platinum silicide (PtSi) (space group Pnma, orthorhombic), Cu(Pt) defect / PBEsol (remark: the crystal distorts easily, so it may depend on the cell) / ΔV_rel, 192-site supercell: -2.8 Å^3 / separation between the defect atom and its nearest Si neighbour: 2.39 Å / distance of the Cu defect atom from the centre of its site: 0.09 Å / Bader net charge of the copper atom forming the defect: -0.02 e
wurtzite GaN (space group P63mc), Ge on Ga's site next to interstitial H, in its lowest form at each charge / HSE06 (remark: the pair may not be bound; not checked against measurements) / relaxation volume in charge state +2 with the Fermi level at the valence band maximum: 6.9 Å^3 / V_rel (q = +2, EF = CBM): 19.1 Å^3 / change in formation energy per unit tensile biaxial strain in the (001) plane for charge state +2 with the Fermi level at the valence band maximum: -140 meV/% / strain derivative of the defect formation energy for uniaxial stress along [100] (tensile strain positive), charge state +2, EF at the VBM, minimum over defect orientations: -48 meV/% / max ∂E_form/∂ε for [100] uniaxial stress, tension positive, maximum taken over orientations, charge state q = +2, εF = VBM: -46 meV/%
cubic diamond (carbon), v(C) defect, most stable geometry for each charge state / HSE06 / relaxation volume in charge state -1 with the Fermi level at the valence band maximum: 0.7 Å^3 / V_rel (q = -1, EF = CBM): -0.2 Å^3 / change in formation energy per unit tensile biaxial strain in the (001) plane for charge state -1 with the Fermi level at the valence band maximum: -34 meV/% / rate of change of formation energy with axial tensile strain, stress applied along [110] only, charge -1, electron chemical potential at the valence band maximum: -17 meV/%
L12 scandium trialuminide (space group Pm-3m, cubic), Be(Al) defect / PBEsol (remark: not checked against measurements) / V_rel: -5.7 Å^3 / lower bound over defect orientations of the formation energy change per unit tensile biaxial strain in the (001) plane: 51 meV/% / biaxial strain coefficient of the defect formation energy ((001) plane, tensile positive), highest value over all orientations: 52 meV/% / slope of defect formation energy vs. axial tensile strain, uniaxial stress in the [100] direction: 21 meV/%
fcc rhodium metal, In(Rh) defect / r2SCAN (remark: the same calculation in PBEsol missed its lab check) / V_rel: 5.4 Å^3 / rate of change of formation energy with (111) in-plane biaxial tensile strain: -138 meV/% / slope of defect formation energy vs. axial tensile strain, uniaxial stress in the [100] direction: -37 meV/%
face-centered cubic cobalt, P(Co) defect / RPBE (remark: this method missed its lab check) / V_rel: -1.5 Å^3 / rate of change of formation energy with (111) in-plane biaxial tensile strain: 26 meV/% / slope of defect formation energy vs. axial tensile strain, uniaxial stress in the [100] direction: 5 meV/%
bcc tungsten, Ir(W) defect / RPBE (remark: the same calculation in PBEsol missed its lab check) / V_rel: -1.2 Å^3 / rate of change of formation energy with (110) in-plane biaxial tensile strain: 26 meV/% / slope of defect formation energy vs. axial tensile strain, uniaxial stress in the [100] direction: 10 meV/%
β-Ga2O3 (space group C2/m), vacancy of O next to a vacancy of O, in its lowest form at each charge / HSE06 (remark: not checked against measurements) / relaxation volume ΔV_rel of the 0 charge state: -4.9 Å^3 / strain derivative of the formation energy in charge state 0 under tensile biaxial strain in the (001) plane: 171 meV/% / strain derivative of the defect formation energy under uniaxial tension along [100], charge state 0: -85 meV/%
B2 NiAl (space group Pm-3m), Pt on Ni's site / PBEsol (remark: not checked against measurements) / V_rel: 5.7 Å^3 / rate of change of formation energy with (001) in-plane biaxial tensile strain: -43 meV/% / slope of defect formation energy vs. axial tensile strain, uniaxial stress in the [100] direction: -13 meV/%
wurtzite aluminum nitride (space group P6_3mc, hexagonal), v(Al)–v(N) pair, most stable geometry for each charge state / r2SCAN (remark: not checked against measurements) / relaxation volume ΔV_rel of the 0 charge state: 8.1 Å^3 / strain derivative of the formation energy in charge state 0 under tensile biaxial strain in the (001) plane: -214 meV/% / rate of change of the formation energy with uniaxial-stress tensile strain along [100], q = 0, lowest value over orientations: -95 meV/% / strain derivative of the defect formation energy for uniaxial stress along [100] (tensile strain positive), charge state 0, maximum over defect orientations: -67 meV/%
magnesia (MgO) (space group Fm-3m, cubic), Co(Mg) defect, most stable geometry for each charge state / r2SCAN (remark: the spin is unsure; not checked against measurements) / relaxation volume in charge state +1 with the Fermi level at the valence band maximum: -3.1 Å^3 / V_rel (q = +1, EF = CBM): 6.7 Å^3 / change in formation energy per unit tensile biaxial strain in the (001) plane for charge state +1 with the Fermi level at the valence band maximum: 44 meV/% / rate of change of formation energy with axial tensile strain, stress applied along [110] only, charge +1, electron chemical potential at the valence band maximum: 21 meV/%
GaP (space group F-43m), Sb on P's site at the intrinsic stacking fault on (111), charge 0 / r2SCAN (VASP) / relaxation volume far from the fault: 14.3 Å^3
theta-aluminum oxide, Ga(Al)–v(Al) pair, lowest-energy state along the hop path / PBEsol (remark: a rival form or path lies close; not checked against measurements) / relaxation volume in charge state -3 with the Fermi level at the valence band maximum: 4.7 Å^3 / V_rel (q = -3, EF = CBM): -16.9 Å^3
diamond cubic Si (space group Fd-3m), O on Si's site, in its lowest form at each charge / r2SCAN / relaxation volume in charge state +1 with the Fermi level at the valence band maximum: -4.8 Å^3 / V_rel (q = +1, EF = CBM): -7.7 Å^3 / minimum dE_f/dε over defect orientations for biaxial tensile strain in the (001) plane, q = +1, EF at the VBM: -16 meV/% / largest (most positive) strain derivative of the formation energy among defect orientations, (001) biaxial tension, charge state +1, Fermi level at the valence band maximum: 142 meV/% / strain derivative of the defect formation energy for uniaxial stress along [110] (tensile strain positive), charge state +1, EF at the VBM, minimum over defect orientations: -7 meV/% / max ∂E_form/∂ε for [110] uniaxial stress, tension positive, maximum taken over orientations, charge state q = +1, εF = VBM: 122 meV/%
HZO (HfZrO4) (space group Pc, monoclinic), Ti(Hf)–H(i) pair, ordered alloy, lowest-energy configuration for each charge state / r2SCAN (remark: not checked against measurements) / relaxation volume in charge state +1 with the Fermi level at the valence band maximum: -3.3 Å^3 / V_rel (q = +1, EF = CBM): -1.2 Å^3 / change in formation energy per unit tensile biaxial strain in the (001) plane for charge state +1 with the Fermi level at the valence band maximum: 66 meV/% / rate of change of formation energy with axial tensile strain, stress applied along [100] only, charge +1, electron chemical potential at the valence band maximum: -4 meV/%
β-silicon nitride, Al(Si)–O(i) pair, most stable geometry for each charge state / r2SCAN (remark: not checked against measurements) / relaxation volume in charge state +1 with the Fermi level at the valence band maximum: 7.1 Å^3 / V_rel (q = +1, EF = CBM): 9.4 Å^3
NiSi2 (space group Fm-3m), Ni on Si's site / r2SCAN (remark: the real crystal may never be dilute in its defects) / ΔV_rel, 192-site supercell: -7.9 Å^3 / separation between the defect atom and its nearest Ni neighbour: 2.50 Å / Bader net charge of the nickel atom forming the defect: -0.10 e
zinc-blende SiGe (space group F-43m), P on Ge's site next to interstitial O, an ordered alloy, in its lowest form at each charge / HSE06 (remark: not checked against measurements) / relaxation volume in charge state +1 with the Fermi level at the valence band maximum: 7.0 Å^3 / V_rel (q = +1, EF = CBM): 4.3 Å^3 / minimum dE_f/dε over defect orientations for biaxial tensile strain in the (001) plane, q = +1, EF at the VBM: -56 meV/% / largest (most positive) strain derivative of the formation energy among defect orientations, (001) biaxial tension, charge state +1, Fermi level at the valence band maximum: -45 meV/% / strain derivative of the defect formation energy for uniaxial stress along [110] (tensile strain positive), charge state +1, EF at the VBM, minimum over defect orientations: -74 meV/% / max ∂E_form/∂ε for [110] uniaxial stress, tension positive, maximum taken over orientations, charge state q = +1, εF = VBM: 22 meV/%
fcc elemental silver, Zn(Ag) defect / RPBE (remark: the same calculation in PBEsol missed its lab check) / V_rel: -3.3 Å^3 / rate of change of formation energy with (111) in-plane biaxial tensile strain: 17 meV/% / slope of defect formation energy vs. axial tensile strain, uniaxial stress in the [100] direction: 2 meV/%
rutile GeO2 (space group P42/mnm), vacancy of O next to a vacancy of O, in its lowest form at each charge / DD-r2SCAN (remark: not checked against measurements) / relaxation volume in charge state +1 with the Fermi level at the valence band maximum: 4.0 Å^3 / V_rel (q = +1, EF = CBM): 12.3 Å^3
Al3Ta (space group I4/mmm), off-center C on Ta's site, D022 structure / r2SCAN (remark: a host atom left its site as it relaxed; another form has nearly the same energy) / ΔV_rel, 256-site supercell: -2.2 Å^3 / separation between the defect atom and its nearest Al neighbour: 2.05 Å / distance of the C defect atom from the centre of its site: 1.27 Å / Bader net charge of the carbon atom forming the defect: -3.30 e
fcc iridium (space group Fm-3m, cubic), P(Ir) defect / r2SCAN (remark: the same calculation in PBEsol missed its lab check) / V_rel: 0.0 Å^3 / rate of change of formation energy with (111) in-plane biaxial tensile strain: -1 meV/% / rate of change of the formation energy with uniaxial-stress tensile strain along [100], lowest value over orientations: -31 meV/% / maximum ∂E_form/∂ε over orientations, uniaxial tension along [100] with lateral relaxation: 15 meV/%
4H-silicon carbide, Ga(Si)–v(Si) pair, lowest-energy state along the hop path / HSE06 (remark: a rival form or path lies close; the pair may not be bound; not checked against measurements) / relaxation volume in charge state -1 with the Fermi level at the valence band maximum: -4.7 Å^3 / V_rel (q = -1, EF = CBM): -5.0 Å^3
diamond-cubic germanium (space group Fd-3m, cubic), Cu(Ge) defect, most stable geometry for each charge state / r2SCAN / relaxation volume in charge state -2 with the Fermi level at the valence band maximum: -2.2 Å^3 / V_rel (q = -2, EF = CBM): -17.1 Å^3 / minimum dE_f/dε over defect orientations for biaxial tensile strain in the (001) plane, q = -2, EF at the VBM: -49 meV/% / largest (most positive) strain derivative of the formation energy among defect orientations, (001) biaxial tension, charge state -2, Fermi level at the valence band maximum: 44 meV/% / strain derivative of the defect formation energy for uniaxial stress along [110] (tensile strain positive), charge state -2, EF at the VBM, minimum over defect orientations: -24 meV/% / max ∂E_form/∂ε for [110] uniaxial stress, tension positive, maximum taken over orientations, charge state q = -2, εF = VBM: 21 meV/%